Calculated properties

compound & symmetry & system & method & remark & result \\
\hline
PrAuSn & #186 & - & r²SCAN + SOC & The undoped crystal's own electrons and holes change the coefficient by 10 μV/K or more up to 10²⁰ per cm³ at 300 K, up to 10²⁰ at 600 K and up to 10²⁰ at 900 K, and the second set's often at heavier doping and lower temperature too. Those values, of which some even have their sign reversed, hang on the overlap, and on giving electrons and holes the same relaxation time. r2SCAN can close a real gap. In the DFT code and without spin-orbit coupling, HSE06 gives these bands no gap & undoped Seebeck coefficient (a, 300 K) -9 μV/K; undoped Seebeck coefficient (a, 600 K) -7 μV/K; undoped Seebeck coefficient (a, 900 K) -7 μV/K; undoped Seebeck coefficient (c, 300 K) -73 μV/K; undoped Seebeck coefficient (c, 600 K) -86 μV/K; undoped Seebeck coefficient (c, 900 K) -82 μV/K \\
cubic KY3F10 & - & - & r²SCAN & - & isochoric specific heat at 298 K 0.612 J/(g K) \\
defect chalcopyrite CdAl2Se4 & I-4 & - & r²SCAN+rVV10 & - & highest phonon frequency 400 cm-1; highest longitudinal phonon frequency at gamma 400 cm-1; mean phonon frequency 189 cm-1; Debye temperature of the mean phonon frequency 363 K; widest phonon gap 98 cm-1; zero point energy 35.2 meV/atom \\
ZrSnO4 & Cmmm & - & r²SCAN & without LO-TO splitting & highest zone-center phonon frequency 765 cm⁻¹ \\
CuAlZrS4 & #74 & - & r²SCAN & - & vibrational free energy (50 K) 41 meV/atom; vibrational free energy (100 K) 38 meV/atom; vibrational free energy (200 K) 23 meV/atom; vibrational free energy (298 K) -1 meV/atom; vibrational free energy (600 K) -117 meV/atom; vibrational free energy (1000 K) -330 meV/atom \\
Ba2YFeO5 & P21/c & at 300 K & r²SCAN+U & - & cubic forces at classical thermal displacements percent of harmonic 18; four phonon percent of heat carrying phonons scattering 12; tunnelling percent of conductivity 23 \\
YbPO4 & I41/amd & at 300 K & r²SCAN & - & median free path (heat carriers) 65 nm; median speed (heat carriers) 3.3 km/s; median lifetime (heat carriers) 20 ps \\
SnNbF7 & #11 & n-type conduction & HSE06 + SOC & The electrons are so heavy that they may hop rather than move in bands, which the calculation assumes & highest power factor over relaxation time (300 K) 9.4 ×10¹⁰ W/(m K² s); highest power factor over relaxation time (600 K) 11 ×10¹⁰ W/(m K² s); highest power factor over relaxation time (900 K) 8.7 ×10¹⁰ W/(m K² s) \\
HfVBr6 & P-31m & at 600 K & r²SCAN+U+rVV10 & - & lattice thermal conductivity within one 100 nm grain (a) 0.26 W/(m K); lattice thermal conductivity within one 100 nm grain (b) 0.26 W/(m K); lattice thermal conductivity within one 100 nm grain (c) 2.3 W/(m K) \\
lüneburgite (Mg3[BPO4(OH)3]2·6H2O) & - & n-type conduction & r²SCAN + SOC & - & highest power factor over relaxation time (300 K) 3.0 ×10¹⁰ W/(m K² s); highest power factor over relaxation time (600 K) 8.3 ×10¹⁰ W/(m K² s); highest power factor over relaxation time (900 K) 14 ×10¹⁰ W/(m K² s) \\
NaCrSe2 & #166 & - & r²SCAN and HSE06 & - & highest polar longitudinal frequency 283 cm-1 \\
zirconium diselenide & #166 & - & HSE06 + SOC & - & undoped carriers of each sign (600 K) 6e+16 per cm³; undoped carriers of each sign (900 K) 1.3e+18 per cm³ \\
Nd3GaO6 & #36 & - & r²SCAN & - & elastic constant (C44) 53.7 GPa; elastic constant (C55) 45.5 GPa; elastic constant (C66) 44.0 GPa \\
Ba2Sr2As2O & #139 & n-type conduction & r²SCAN + SOC & The undoped crystal's own electrons and holes change the coefficient by 10 μV/K or more up to 10¹⁸ per cm³ at 900 K, and the second set's often at heavier doping and lower temperature too. Those values hang on the gap, and on giving electrons and holes the same relaxation time. r2SCAN usually makes a gap too narrow. HSE06 gives these bands a gap of 1.07 eV & highest power factor over relaxation time (300 K) 2.7 ×10¹⁰ W/(m K² s); highest power factor over relaxation time (600 K) 7.2 ×10¹⁰ W/(m K² s); highest power factor over relaxation time (900 K) 12 ×10¹⁰ W/(m K² s) \\
ScPtZn & Cmcm & - & r²SCAN & - & mean phonon frequency (Sc) 203 cm-1; mean phonon frequency (Pt) 96 cm-1; mean phonon frequency (Zn) 149 cm-1 \\
Pd5Al3 & Pbam & - & r²SCAN & - & phonon energy below which half of the resistivity at 77 K lies 12 meV \\
Sr4Al6O12Te & I-43m & - & r²SCAN & - & highest mode slope 9.6 cm-1/GPa; highest mode Gruneisen parameter 0.88; least Gruneisen parameter of modes from 50 cm-1 -3.2; bulk modulus 87 GPa \\
Y2Ti2O7 & Cmc21 & - & r²SCAN & has imaginary modes & most imaginary phonon frequency -90 cm-1; highest phonon frequency 897 cm-1; highest longitudinal phonon frequency at gamma 897 cm-1 \\
scandium tantalate & #30 & hole transport & HSE06 + SOC & - & highest power factor over relaxation time (300 K) 18 ×10¹⁰ W/(m K² s); highest power factor over relaxation time (600 K) 31 ×10¹⁰ W/(m K² s); highest power factor over relaxation time (900 K) 35 ×10¹⁰ W/(m K² s) \\
AgIn5Se8 & #111 & at a temperature of 300 K & r²SCAN+rVV10 & - & cubic forces at classical thermal displacements percent of harmonic 20; four phonon percent of heat carrying phonons scattering 22; tunnelling percent of conductivity 6 \\
BaTeS2 & #44 & - & r²SCAN and r²SCAN+rVV10 & signs depend on the cell's orientation & electrons' part of the Pockels coefficient (r51) -0.41 pm/V; electrons' part of the Pockels coefficient (r33) 2.09 pm/V; electrons' part of the Pockels coefficient (r42) 0.11 pm/V; electrons' part of the Pockels coefficient (r13) -0.43 pm/V; electrons' part of the Pockels coefficient (r23) 0.09 pm/V \\
RbAl(NH2)4 & P4/n & - & r²SCAN+rVV10 & - & mean on site force constant (Rb) 32 N/m; mean on site force constant (Al) 412 N/m; mean on site force constant (N) 609 N/m; mean on site force constant (H) 261 N/m \\
Ag2ZnSiTe4 & #121 & - & HSE06 + SOC & - & undoped Seebeck coefficient (a, 600 K) -362 μV/K; undoped Seebeck coefficient (a, 900 K) -252 μV/K; undoped Seebeck coefficient (c, 600 K) -317 μV/K; undoped Seebeck coefficient (c, 900 K) -178 μV/K \\
Mn5CrO12 & C2/m & at 300 K & r²SCAN+U+rVV10 & - & cubic forces at classical thermal displacements percent of harmonic 12; four phonon percent of heat carrying phonons scattering 5 \\